Simulation summary

Crystal, System, Method, Remark, "lg(k_rev/s⁻¹) at 300 °C, site-normalised, unit coverages", "log10 of the probability of reaction per impinging gas molecule at 300 °C, provided the layer does not block it"
elementary step SiH2Cl2* → SiH2Cl* + Cl* on the Si termination of NbSi2(10-12) at 6.5 nm⁻² Br precoverage, simulation cell of 1.53 nm² in the surface plane, harmonic transition-state theory on r2SCAN+rVV10//rev-vdW-DF2, "the same calculation in rev-vdW-DF2 missed its lab check on clean surfaces' barriers; the surface itself rearranges; the layer rearranges into a higher form than its reference, and a lower one may exist; only an estimate, as no saddle converged", 5.2, -13.8